{"formula": "Mg4CoIr6P6", "sg": "Im-3m", "xc": "r2SCAN", "remark": "the magnetic order is undecided", "net magnetic moment μ [μ_B/atom]": 0.08}
{"formula": "α-lithium nitride", "xc": "r2SCAN", "net magnetic moment μ [μ_B/atom]": 0.00}
{"formula": "Pt₇Ti₉N₂", "sg": "Pm3̄m", "xc": "PBEsol", "remark": "the magnetic order is undecided", "net magnetic moment μ [μ_B/atom]": 0.06}
{"formula": "Cd2Zn2PSe2Br", "sg": "P2221", "xc": "r²SCANh", "net magnetic moment μ [μ_B/atom]": 0.00}